Compound  Case  Theory  Remark  Site-averaged magnitude of the ⁶⁷Zn NMR quadrupolar coupling C_Q (4 such Zn sites) [MHz]  ⁶⁷Zn NMR quadrupolar coupling magnitude abs(C_Q), lowest of 4 Zn sites [MHz]  Maximum magnitude of the ⁶⁷Zn quadrupolar coupling constant C_Q over 4 sites where that atom is Zn [MHz]  Variability (1 SD) in the magnitude of the ⁶⁷Zn QCC (C_Q) across 4 Zn-occupied sites [MHz]  ⁷¹Ga nuclear quadrupole coupling constant C_Q (mean absolute value, 9 sites with Ga in that position) [MHz]  Smallest absolute ⁷¹Ga NQCC (C_Q) across 9 sites where that atom is Ga [MHz]
amorphous oxide with a metal composition of In:Ga:Zn = 1:2:1  nearest metal to an H on metal at an O vacancy holding two H (charge 0)  r2SCAN  such values missed their lab check; a learned potential made the glass; some sites include a lasting rearrangement of the glass  22.6  10.7  49.2  17.9  18.4  8.7